Compound, System, Functional, Remark, Result
Si(001)-(2×1) with SB steps lacking rebonded edge atoms and H passivation away from the reaction site, "reaction GeH3* + H* → GeH2* + H2(g) (elimination from an adsorbed fragment; the group's H leaves with the other site's H) at two neighbouring atoms of a step's edge (Si-GeH3 and Si-H), periodic surface cell, 4.73 nm²", r2SCAN+rVV10, not checked against measurements, "reaction barrier 2.29 eV; E_a,rev (from an intermediate) 0.19 eV"
"methylated amorphous SiO2 (a model of SiOCH), with 2.8 Si-CH3 and 1.4 OH per nm², carrying the product of O-H* + MoF6 → O-MoF5* + HF", "reaction MoF5* + H2 → MoHF4* + HF, 1.45 nm² cell", HSE06-D3(BJ)//r2SCAN+rVV10, not checked against measurements; one patch of a glass that a learned potential made; the slab may have a lower form, activation barrier from the adsorbed state 1.62 eV; E_TS − E(separated reactants) 1.50 eV; E(adsorbed products) − E(separated reactants) 0.63 eV; energy of the separated products relative to the separated reactants 0.99 eV; product desorption energy 0.36 eV